Simulation summary

barium tetraphosphate [P-1], (10-1) face, Ba-terminated, with Ba and O beneath, from the bulk band edges by DFT (r2SCAN) => ionization energy 5.6 eV
C2H7GdO8S [P-1], (01-1) face, terminated by H (out of HO), with H (out of GdC2H2O2), O, O, H, H, H, GdC2HO2 (out of GdC2H2O2), O (out of HO) and O beneath, from the bulk band edges by hybrid DFT (HSE06) => ionization energy 7.4 eV
GaAl3Sb4 [P-43m], (110) surface, ending in GaAlSb2 over Al2Sb2, from the bulk band edges by r2SCAN+rVV10 => ionization energy 5.0 eV
MgZnO2 [Pmc21], (110) surface, ending in MgZnO2 over MgZnO2, from the bulk band edges by DFT (r2SCAN) => ionization energy 6.0 eV
CrSnO4 [P21/c], (010) face, O-terminated, with O and CrSn beneath, from the bulk band edges by DFT (r2SCAN) => ionization energy 6.4 eV
Sr5Sb3F [I4/mcm], (112) face, Sb-terminated, with Sr beneath, from the bulk band edges by r2SCAN+rVV10 => ionization energy 3.5 eV
K4ThMo4O16 [I41/a], (101) face, terminated by O (out of KO), with K (out of KMo), Mo (out of KMo), 2 O, O, O, K (out of KO) and 2 O beneath, from the bulk band edges by DFT (r2SCAN) => ionization energy 7.0 eV
C40 molybdenum disilicide, (0001) face, MoSi2-terminated, with MoSi2 beneath, from the bulk band edges by hybrid DFT (HSE06) => ionization energy 3.8 eV
Ba3Ga3N5 [C2/c], (001) surface, ending in half a plane of Ba over N, from the bulk band edges by hybrid DFT (HSE06) => ionization energy 2.5 eV
LiCa2C3H [P4/mbm], (110) face, Ca-terminated, with C beneath, from the bulk band edges by DFT (r2SCAN) => ionization energy 3.2 eV
La3InTe6 [Cmc21], (010) surface, ending in 2 Te over Te, from the bulk band edges by hybrid DFT (HSE06) => ionization energy 5.7 eV
Ba2V2Te2O11 [P21/m], (001) surface, ending in O over V, 2 O, O, BaO and 2 Te, from the bulk band edges by hybrid DFT (HSE06) => ionization energy 8.8 eV
CuZn2AlSe4 [I-42m], (110) face, CuAlSe2-terminated, with Zn2Se2 beneath, from the bulk band edges by DFT (r2SCAN) => ionization energy 5.3 eV
Cs3AlGe2O7 [C2/c], (110) face, terminated by a half layer of Cs4O2, with Ge beneath, from the bulk band edges by DFT (r2SCAN) => ionization energy 4.5 eV
AgCu3In4Te8 [P1], (102) surface, ending in Te over Cu2In2Te2, from the bulk band edges by hybrid DFT (HSE06) => ionization energy 5.2 eV
C8H10K4O13 [C2], (20-1) face, K-terminated, with KO beneath, from the bulk band edges by hybrid DFT (HSE06) => ionization energy 6.4 eV